monoclinic Cd4SeTe3 (Cm, No. 8), biaxially strained by -2.4% in the (100) plane | r2SCAN | directionally averaged hole effective mass (harmonic mean): 0.239 m_e | energy relative to the unstrained structure: 9.810 meV per atom | avg. in-plane stress (+ = tension): -1.862 GPa
MoSeTe, 2D sheet | LDA | average in-plane Young's modulus of the sheet: 105.4 N/m
germanium monoselenide (GeSe), 2D sheet | HSE06@PBE | theoretical band gap: 1.25 eV
W2TeO9 (Cmmm) | PET-OMAD-S (machine-learned potential) | atomic volume: 15.2 Å³/atom
trigonal Ga2NP (P3m1, No. 156) | PET-OMat-S (machine-learned potential) | atomic volume: 16.1 Å³/atom
tetragonal KMgAs (P4/nmm, No. 129) | PET-OMat-S (machine-learned potential) | atomic volume: 27.5 Å³/atom
Ta6AlSi (Pm-3) | PBE | atomic volume: 17.2 Å³/atom
LaNbO4 (P2/c) | PBEsol | mass per unit volume: 6.071 g/cc | ⟨d_NN⟩: 1.994 angstrom | unit-cell edge length a: 5.276 angstrom | cell parameter along the b axis: 5.659 angstrom | lattice constant c: 5.454 angstrom | conventional unit cell angle β: 96.40 deg; vs measured: LaNbO4 (monoclinic, C2/c): density 5.906 g/cm³ (powder, X-ray density, XRD unit cell)